{"compound": "rhombohedral Cd7S5Te2", "space_group": "R3m", "system": "neutral S monovacancy (site 2 of 5), 42-atom cell, from the pure elements", "method": "DFT-LDA", "defect formation enthalpy ΔH_f [eV]": 2.8}
{"compound": "tetragonal BaCu3Ga4", "space_group": "P4/mmm", "system": "neutral Ba self-interstitial, 32-atom cell, from the pure elements", "method": "DFT (PBEsol)", "remark": "doubtful: it includes the strain energy of another functional's geometry", "defect formation enthalpy ΔH_f [eV]": -0.6}
{"compound": "1T-LiTiS2", "space_group": "P-3m1", "system": "neutral Li self-interstitial, 36-atom cell, from the pure elements", "method": "DFT (PBEsol)", "defect formation enthalpy ΔH_f [eV]": -0.1}
{"compound": "tetragonal Cu2ZnGeTe4", "space_group": "I-42m", "system": "neutral Cu antisite on the Ge site, under -0.5% of biaxial strain in the (001) plane (on the ordered crystal's own axes), 32-atom cell, from the pure elements", "method": "DFT (PBEsol)", "defect formation enthalpy ΔH_f [eV]": 0.4}